{"compound": "Mg5CaSe6", "space_group": "C2/m, No. 12", "system": "under biaxial strain of +0.5% in the (100) plane", "method": "SevenNet-l3i5+D3(BJ) (machine-learned potential)", "cell volume per atom [A^3/atom]": 21.0}